Simulation summary

## CsGeTaS5 (P-1), +3.6% (001) biaxial strain
hybrid DFT (HSE06) results
calculated band gap: 2.0 eV
lab value: unstrained CsGeTaS5 (triclinic): band gap 1.99 eV

## Sc8AsP5Se2 (Immm)
hybrid DFT (HSE06) results
calculated band gap: 0.0 eV

## Sr3V2O8 (R-3m), +1% (10-10) biaxial strain
hybrid DFT (HSE06) results
calculated band gap: 5.3 eV
lab value: unstrained Sr3V2O8 (rhombohedral, R-3m): optical gap 3.85 eV (fundamental absorption boundary, optical absorption)

## zinc-blende SiGe (F-43m)
WC results
calculated band gap: 0.5 eV
lab value: Si0.5Ge0.5 (alloy, amorphous): optical gap 1.45 eV (film, hydrogenated a-Si,Ge:H, about 50 at.% Ge, glow discharge, Tauc plot)

## Ta5VRhNi (P1), ordered, space group P1, 50% unlike pairs
hybrid DFT (HSE06) results
calculated band gap: 0.0 eV

## Cu3AgGa2Al2Te8 (C2), -0.8% (001) biaxial strain
hybrid DFT (HSE06) results
calculated band gap: 1.0 eV

## Sr2CoGe (R3m), +1% axial strain in the [0001] direction
hybrid DFT (HSE06) results
calculated band gap: 0.0 eV

## SrPbF6 (R-3)
DD-PBE0 results
calculated band gap: 6.8 eV